Simulation summary

According to DFT (PBEsol), monoclinic Co2Pt (No. 8) has a density of states within about 0.2 eV of the Fermi level of 0.848 states/eV per atom, a spin polarisation near the Fermi level of -64.01 % and a largest spin moment on one atom of 1.855 μB.

According to DD-RSH-CAM, SO3 (P21/c) has a computed smallest direct gap of 10.79 eV and a median energy of the optical transitions of 16.82 eV.

According to DFT (r2SCAN), hexagonal FeNi7 (No. 187) has a density of states within about 0.2 eV of the Fermi level of 1.226 states/eV per atom, a spin polarisation near the Fermi level of -77.84 % and a largest spin moment on one atom of 3.183 μB.

According to MGGAC, Cs2TlPO4 (Imm2) has an onset of strong absorption (10 per μm) of 4.401 eV, a reflectance at 589 nm of 7.999 %, a refractive index at 589 nm of 1.789, an extinction coefficient at 589 nm of 0.000, a refractive index at 193 nm of 1.679 and an extinction coefficient at 193 nm of 1.059.

At the DD-RSH-CAM level, cubic Ba3SnO5 (No. 215) shows a computed band gap of 3.84 eV.

According to rev-vdW-DF2, monoclinic IrSnSe4 (No. 10) has a density of states within about 0.2 eV of the Fermi level of 0.426 states/eV per atom, a shear modulus (Hill average) of 29.17 GPa, a Young's modulus (Hill average) of 74.15 GPa, a Poisson's ratio (Hill average) of 0.271, a longitudinal speed of sound in a polycrystal of 3.504 km/s and a transverse speed of sound in a polycrystal of 1.964 km/s.

According to WC, AlBN2 (P-4m2) (+3% biaxial strain in the (110) plane) has a computed smallest direct gap of 3.049 eV.

According to DFT (r2SCAN), rhombohedral Ta6C3N (No. 146) has a density of states within about 0.2 eV of the Fermi level of 0.432 states/eV per atom.